| crystal | space group | lab value | functional | result |
|---|---|---|---|---|
| HfCu | P4/nmm | - | DFT-PBEsol | ρ 12.31 g/cm³; energy above the convex hull of competing phases 19 meV per atom; DOS at the Fermi level 0.55 per eV per atom |
| Pd₄Pb | R3̄m | - | DFT-r2SCAN | ρ 12.75 g/cm³; energy above the convex hull of competing phases 15 meV per atom; cohesive energy 4.08 eV per atom; DOS at the Fermi level 0.69 per eV per atom |
| GdAg₇GaV₇F₄₈ | Cm | - | DFT-r2SCAN | ρ 3.93 g/cm³; energy above the convex hull of competing phases 26 meV per atom; cohesive energy 4.26 eV per atom |
| magnesium heptaboride | Cmmm | MgB7 (MgAlB14 type, Imma): density 2.59 g/cm³ (powder) | r2SCAN+rVV10 | ρ 2.47 g/cm³; energy above the convex hull of competing phases 180 meV per atom; cohesive energy 5.72 eV per atom |